Computed values

Compound  Space group  Theory  Remark  Result
KCuS  P-6m2  revTPSS  -  hole mass (harmonic mean over directions) 0.421 m_e
Rb₂LiAlCl₆  Fm3̄m  DFT (PBEsol)  doubtful  hole mass (harmonic mean over directions) 1.244 m_e
Li₂GeSeTe  P2₁/m  DFT (PBEsol)  -  hole mass (harmonic mean over directions) 0.534 m_e; shear modulus (Hill average) 13.34 GPa; Young's modulus (Hill average) 33.99 GPa; Poisson's ratio (Hill average) 0.274; longitudinal speed of sound in a polycrystal 3.138 km/s
Al₄P₂AsSb  Pmm2  DFT (PBEsol)  -  hole mass (harmonic mean over directions) 0.360 m_e; shear modulus (Hill average) 38.86 GPa; Young's modulus (Hill average) 98.99 GPa; highest zone-centre vibration of the computed cell 399.0 cm⁻¹; Poisson's ratio (Hill average) 0.274; Vickers hardness (empirical estimate) 5.868 GPa